Simulation summary

We ran HSE06 on AlLa (Pm-3m) and found that its DOS near EF (about ±0.2 eV) is 0.232 states/eV per atom and its average electron speed at the Fermi level is 6.183 10⁵ m/s. We ran HSE06 on K4H2ClBr (P2/m, No. 10) (+3% biaxial strain in the (001) plane, other dimensions held) (remark: without LO-TO splitting) and found that its maximum zone-center phonon frequency (no LO-TO splitting) is 561 1/cm. When the Mo-Cu-Al compound MoCuAl2 (P4/mmm, No. 123) is calculated with HSE06, the bulk modulus B0 is 157 GPa. When hafnium titanium nitride (Hf2Ti3N4) (P-3m1, No. 164) is calculated with PBEsol+DMFT, the largest screened d-shell local moment in the paramagnetic phase is 0.165 Bohr magnetons, the maximum instantaneous local moment of a d shell is 1.518 Bohr magnetons and the quasi-particle mass in units of the bare band mass is 1.181. When magnesium mercury zinc telluride (MgHg5ZnTe7) (R3m, No. 160) is calculated with MACE-MPA-0 (machine-learned potential), the bulk modulus B0 is 36 GPa. We ran HISS on ordered MgS0.8Te0.2 (I-4m2, No. 119) and found that its volume per atom is 24.4 Å³ per atom. When AgRhPt2Al4 (P4mm) is calculated with SOGGA11, the ΔHf is -0.77 eV per atom. When Al3N2P (P3m1) (+4.5% shear strain between [0001] and [11-20]) is calculated with r2SCAN-L, the DOS near EF (about ±0.4 eV) is 0.036 states/eV per atom, the elastic strain energy is 5.568 meV per atom and the shear stress component is 3.001 GPa. When Zn3HgSeTe2S (Pm, No. 6) is calculated with r2SCAN, the electron effective mass m* is 0.09 m₀. When CaHgCl2 (R-3m) is calculated with r2SCAN, the electron effective mass m* is 0.45 m₀. When Cd2Mg2Se3S (Pmm2, No. 25) is calculated with r2SCAN (remark: doubtful), the electron effective mass m* is 0.26 m₀. We ran PET-OMat-S (machine-learned potential) on CdSiN2 (I-42d) and found that its lattice thermal conductivity (κxx + κyy + κzz)/3 at 300 K is 20.54 W/(m·K), its κph(300 K) perpendicular to the c axis is 20.90 W/(m·K), its lattice thermal conductivity κL along c at 300 K is 19.83 W/(m·K) and its isotropic average of the lattice thermal conductivity tensor at 300 K in the absence of isotopic disorder is 21.57 W/(m·K). When BiZn3Sr3As2H3 (R3, No. 146) (at 5 GPa) is calculated with r2SCAN, the lowest q = 0 optical phonon frequency ν_opt (minus sign if imaginary) is 77.27 1/cm. When TaCu3S3Te (R3m, No. 160) is calculated with r2SCAN, the static dielectric constant is 6.8. We ran PET-MAD-S 1.6 (machine-learned potential) on TiSi3C4 (P-4m2, No. 115) and found that its c44 is 115.6 GPa, its VRH Poisson's ratio is 0.260, its polycrystalline longitudinal sound velocity is 10.19 km/s, its polycrystalline shear wave velocity is 5.800 km/s and its Debye temperature ΘD from the average sound velocity is 862.7 K. We ran PBEsol on Mo2W2Si5Ge3 (I4mm, No. 107) and found that its bulk modulus B0 is 210 GPa.